Q: What does r2SCAN+rVV10 give for Li2SrCd2 (I4/mmm)?
A: The width of the hyperbolic range of photon energy is 0.00 eV, the chroma C* is 14, the lightness L* is 89, the redness a* is 1, the yellowness b* is 14 and the least plasma energy over polarisations is 5.35 eV.

Task: estimate the HSE06 result for tellurium dioxide (TeO₂) (P-42₁m, tetragonal).
Answer: calculated band gap 3.95 eV
Measurements on TeO2 (α, P41212) find an optical gap of 3.75 eV.

Q: What does r2SCAN give for strontium nitride fluoride (Sr₂NF) (R-3m, rhombohedral)?
A: The electronic permittivity is 4.27, the lowest optical vibration at Γ is 108 cm⁻¹, the highest vibration at Γ, with the longitudinal shift is 481 cm⁻¹ and the mean frequency of the polar vibrations is 149 cm⁻¹.

Q: What does r2SCAN give for AlTi4N5 (I4/mmm)?
A: The density is 5.16 g/cm³, the energy above competing phases is 89 meV/atom, the cohesive energy is 6.42 eV/atom and the states at Fermi level is 0.40 per eV per atom.

Q: What does PBEsol give for CaAu (Pm-3m, cubic)?
A: The volume is 22.7 Å³/atom.

Task: estimate the phonons alone in PBEsol, at 300 K result for hexagonal zirconium monophosphide (P6₃/mmc, hexagonal).
Answer: mean free path of electrons at 300 K 11.4 nm

Task: estimate the r2SCAN+rVV10 result for AgSn₄Te₄I (I4/m, tetragonal).
Answer: net magnetic moment 0.00 μB/atom

Task: estimate the r2SCAN+rVV10 result for Zn2GeSiSb4 (I-4).
Answer: lowest optical vibration at Γ 55 cm⁻¹ and highest vibration at Γ, with the longitudinal shift 338 cm⁻¹